DFT results

Task: estimate the optB86b-vdW result for Bi2Sn3Se6 in Pnma, No. 62.
Answer: D_calc 6.64 g/cm^3 and decomposition energy ΔEd (compound minus competing phases) 18 meV per atom
As measured, Bi2Sn3Se6 (orthorhombic) has a density of 6.883 g/cm³ (calculated from X-ray cell).

Task: estimate the r2SCAN result for Mo2FeB2 in P4/mbm.
Answer: D_calc 8.50 g/cm^3, decomposition energy ΔEd (compound minus competing phases) -34 meV per atom, cohesive energy per atom 6.10 eV atom⁻¹ and N(EF) 0.38 per eV per atom
Experimentally, it has a density of 8.441 g/cm³.